DFT results

## Sc4Ir2In in R-3m, neutral Sc vacancy (V_Sc) (10-fold site), 49-atom simulation cell
DFT-LDA results
density of states N(E) averaged over approximately E_F ± 0.4 eV: 0.681 states/eV per atom

## Pd5Au2Cu in I4/mmm, neutral Cu vacancy (V_Cu), 32-atom simulation cell
HSE06 hybrid DFT results
density of states N(E) averaged over approximately E_F ± 0.4 eV: 0.599 states/eV per atom

## TaMnRuGa in F-43m, neutral Ga on the Ru site (Ga_Ru), 32-atom simulation cell
DFT (PBEsol) results
density of states N(E) averaged over approximately E_F ± 0.4 eV: 0.837 states/eV per atom
degree of spin polarisation around E_F: -38.17 %
total spin moment per cell: 4.306 Bohr magnetons
largest local magnetic moment (spin contribution): 0.693 Bohr magnetons

## Ca2Pd3AuSi4 in P-4m2, Cu substituting for Au, 1 in 4
DFT (PBEsol) results
density of states N(E) averaged over approximately E_F ± 0.4 eV: 0.470 states/eV per atom

## Y2IrRh in P4/mmm, neutral Ir vacancy (V_Ir), 32-atom simulation cell
r2SCAN meta-GGA results
density of states N(E) averaged over approximately E_F ± 0.4 eV: 0.457 states/eV per atom

## Ba2SrMgO in P4/mmm, Y substituting for Ba, 1 in 12
HSE06 hybrid DFT results
density of states N(E) averaged over approximately E_F ± 0.4 eV: 0.623 states/eV per atom

## Ag3Cu7 in R-3m, Mn substituting for Cu (site 1 of 4), 4.76% Mn
r²SCAN+rVV10 results
density of states N(E) averaged over approximately E_F ± 0.4 eV: 0.295 states/eV per atom
degree of spin polarisation around E_F: -4.48 %
total spin moment per cell: 4.302 Bohr magnetons
largest local magnetic moment (spin contribution): 4.080 Bohr magnetons

## Ti2Ga5 in P4/mbm
r²SCAN+SOC results
density of states N(E) averaged over approximately E_F ± 0.4 eV: 0.518 states/eV per atom

## AgBi2F8 in C2/m, neutral F vacancy (next to 2 Ag), 33-atom cell
HSE06 hybrid DFT results
density of states N(E) averaged over approximately E_F ± 0.4 eV: 0.107 states/eV per atom

## Ag12CuIn3 in P4/mmm, neutral Ag vacancy (V_Ag) (site 4 of 5), 32-atom simulation cell
DFT (PBEsol) results
density of states N(E) averaged over approximately E_F ± 0.4 eV: 0.303 states/eV per atom

## Hf2Si in I4/mcm
r2SCAN meta-GGA results
density of states N(E) averaged over approximately E_F ± 0.4 eV: 0.410 states/eV per atom

## MnCo2Ge in Fm-3m, Sb substituting for Co, 1 in 16
r²SCAN+rVV10 results
density of states N(E) averaged over approximately E_F ± 0.4 eV: 0.353 states/eV per atom
degree of spin polarisation around E_F: 38.14 %
total spin moment per cell: 42.41 Bohr magnetons
largest local magnetic moment (spin contribution): 3.386 Bohr magnetons